Simulation summary

At the PBEsol level, Ge5Si3 [P3m1] (-1.2% biaxial strain in the (0001) plane) (remark: doubtful: the gap is so narrow that the bands may be crossed or inverted) shows a calculated energy gap of 0.02 eV.